DFT results

| formula | system | theory | remark | result |
|---|---|---|---|---|
| AlAs grown pseudomorphically on GaAs(001) | mean line of the regular As atoms inside the AlAs in a stack | r²SCAN ΔSCF on HSE06 geometries | one small model of the interface; includes this model's interface dipole | difference of the As 3d binding energy from that of gaseous AsH3 (the solid's counted from the valence band maximum of GaAs, and the gas's from the vacuum level) -8.35 eV |
| Al0.25Ga0.75As grown pseudomorphically on GaAs(001) | mean line of the regular As atoms inside the Al0.25Ga0.75As in a stack | r²SCAN ΔSCF on HSE06 geometries | one small model of the interface; the alloy is an ordered stand-in; includes this model's interface dipole | difference of the As 3d binding energy from that of gaseous AsH3 (the solid's counted from the valence band maximum of GaAs, and the gas's from the vacuum level) -8.31 eV |
| In0.5Ga0.5P grown pseudomorphically on GaAs(001) | mean line of the regular As atoms inside the GaAs in a stack | r²SCAN ΔSCF on HSE06 geometries | one small model of the interface; the alloy is an ordered stand-in | difference of the As 3d binding energy from that of gaseous AsH3 (the solid's counted from the valence band maximum of GaAs, and the gas's from the vacuum level) -8.27 eV |
| pseudomorphic In0.5Al0.5As on In0.5Ga0.5As(001) | mean line of the regular As atoms inside the In0.5Al0.5As in a stack | HSE06 ΔSCF | one small model of the interface; the alloy is an ordered stand-in; includes this model's interface dipole | difference of the As 3d binding energy from that of gaseous AsH3 (the solid's counted from the valence band maximum of In0.5Ga0.5As, and the gas's from the vacuum level) -8.53 eV |
| Al2O3/As-terminated GaAs(001) | mean line of the regular As atoms inside the GaAs in a stack | r²SCAN ΔSCF on HSE06 geometries | one small model of the interface | difference of the As 3d binding energy from that of gaseous AsH3 (the solid's counted from the valence band maximum of GaAs, and the gas's from the vacuum level) -8.28 eV |
| SiO2/strained-Si0.75Ge0.25(001) (in-plane lattice constant of Si) | added As atom (bonded to 3 Si at 2.42 to 2.46 Å; 0.6 Å into the Si0.75Ge0.25 from the interface) at a Si dangling bond (backed by three Si) with As in place of the Si (charge 0; 0.6 Å into the Si0.75Ge0.25 from the interface) in a stack | PBEsol ΔSCF on HSE06 geometries | atoms' shifts narrowly missed their lab check; one small model of the interface; the alloy is an ordered stand-in | difference of the As 3d binding energy from that of gaseous AsH3 (the solid's counted from the valence band maximum of Si0.75Ge0.25, and the gas's from the vacuum level) -7.69 eV |